Simulation summary

Task: estimate the DFT (PBEsol) result for the band of the bend of OH bonded to Si (mixed with the Si-O stretch of OH bonded to Si; 2 modes per cell) at the reacting site before the step O-SiMe3* + MgCp2 → O-Mg(C5H5)* + Si(C5H5)Me3 (earlier: SiMe3(NMe2) binds at O-H and loses NMe2 as HNMe2) on α-cristobalite SiO2(101) with 4.9 single silanols per nm² (1.6 nm² cell) (remark: not checked against measurements).
Answer: IR band intensity per simulation cell (electric field along the surface normal) 200 km/mol